First-principles data

NpAsS (space group P4/nmm, no. 129), (100) surface, 3.8 Å thin film
functional: PBEsol+D3(BJ)
DOS within ~0.2 eV of E_F: 2.582 states/eV per atom
near-E_F spin polarization: 96.42 %
maximum site-projected spin moment: 3.321 Bohr magnetons

V3AgS6 (space group R-3, no. 148), (11-20) surface, 10.9 Å thin film
functional: PBEsol
calculated E_g: 0.00 eV